Formula & Space group & System & Theory & Remark & Highest Γ-point phonon frequency [cm-1] \\
\hline
Pt2Au3 & R-3m & -2% biaxial strain in the (0001) plane & MACE-MPA-0 (machine-learned potential) & without LO-TO splitting & 139 \\
Fe1 Nb1 O6 Pb2 & P4/mmm, No. 123 & - & DFT-HSE06 & without LO-TO splitting & 724 \\
CdHg3STe3 & Amm2 & +1.6% biaxial strain in the (001) plane & DFT-PBEsol & without LO-TO splitting & 218 \\
Cu1 Hf1 Pd1 Sn2 & I$\bar{4}$m2, No. 119 & - & DFT-r2SCAN & without LO-TO splitting & 232 \\
ordered InP$_{0.5}$Sb$_{0.5}$ & P3m1, No. 156 & - & DFT-PBEsol & without LO-TO splitting & 309 \\
Al1 Cu2 Ni2 & I4/mmm, No. 139 & biaxial ε$_{∥}$ = +1%, (001) plane & PET-OMat-S (machine-learned potential) & without LO-TO splitting & 322 \\
In3Ga2P3Sb2 & R3m & +2% uniaxial strain along [1-100] & DFT-r2SCAN & without LO-TO splitting & 352 \\
As1 In5 N2 P2 & R3m, No. 160 & - & DFT-r2SCAN & without LO-TO splitting & 526 \\
Ga1 Ni6 Ta1 & P$\bar{6}$m2, No. 187 & - & PET-OMat-S (machine-learned potential) & without LO-TO splitting & 274 \\
O1 Zr2 & P$\bar{3}$m1, No. 164 & - & DFT-r2SCAN & without LO-TO splitting & 405 \\
Fr4AgBr3 & Cmmm & - & DFT-HSE06 & without LO-TO splitting & 73 \\
Mg7 Se2 Te5 & R3m, No. 160 & - & PET-MAD-S 1.6 (machine-learned potential) & without LO-TO splitting & 315 \\
hcp Al & P63/mmc & -1.6% uniaxial strain along [0001] & SevenNet-0 (machine-learned potential) & without LO-TO splitting & 243 \\
In1 N4 Sc1 Y2 & P4/mmm, No. 123 & biaxial ε$_{∥}$ = -1.5%, (001) plane & DFT-PBEsol & without LO-TO splitting & 485 \\
Ac1 K2 La1 Se4 & P2/m, No. 10 & at the lattice parameters of K$_{2}$AcLaS$_{4}$ & DFT-PBEsol & without LO-TO splitting & 180 \\
MoPt2Au & P4/mmm & - & EAM (force field) & without LO-TO splitting & 179 \\
Ir1 Ta2 Ti3 & R$\bar{3}$m, No. 166 & - & DFT-HSE06 & without LO-TO splitting & 449 \\
Sr4Ga6O12Te & I-43m & - & DFT-r2SCAN & without LO-TO splitting & 823 \\
Ca2 N3 Sb1 & C2/c, No. 15 & - & DFT-r2SCAN & without LO-TO splitting & 661 \\
Al1 Lu1 O1 Y2 & P4/mmm, No. 123 & at 15 GPa & DFT-r2SCAN & without LO-TO splitting & 538 \\
zinc silicon nitride (ZnSiN$_{2}$) & R$\bar{3}$m, No. 166 & - & DFT-HSE06 & without LO-TO splitting & 770 \\
CaAu2AgZn2 & P-3m1 & - & DFT-PBEsol & without LO-TO splitting & 198 \\
Ge5C & P-6m2 & - & GFN1-xTB (tight binding) & without LO-TO splitting & 505 \\
Ba3 Ca4 O7 & Immm, No. 71 & - & DFT-PBEsol & without LO-TO splitting & 496 \\